We ran r2SCAN+rVV10 on CsK(ClO$_4$)$_2$ [No. 166] and found that its B$_0$ is 21 GPa. We ran r2SCAN on yttrium beryllium carbide (Y$_2$BeC$_2$) [No. 139] and found that its crystallographic density D$_x$ is 4.53 g/cm³, its decomposition energy (negative if stable) is 0 meV per atom and its electronic density of states at the Fermi level N(E$_F$) is 0.161 per eV per atom. When K$_4$MnO$_3$I$_2$ [No. 12] is calculated with r2SCAN+rVV10, the computed band gap E$_g$ is 2.54 eV. We ran r2SCAN on titanium ruthenium silicide (Ti$_4$RuSi$_3$) [No. 140] and found that its net magnetic moment μ is 0.00 μB per atom.